Cr₂Se₆TiTl₂ (C2/m) was studied in r²SCAN+rVV10, where its magnetic moment equals 0.55 μ_B/atom. Within r2SCAN, Ba₃PtSr₆ (R3̄m) is found to have a magnetic moment of 0.14 μ_B/atom. Bi₃Ti₂Zr₃ (P6₃/mcm) was studied in r2SCAN, where its magnetic moment equals 0.17 μ_B/atom. Within r²SCAN+U, Sr4Cu2WMoO12 (P4/m) is found to have a magnetic moment of 0.00 μ_B/atom.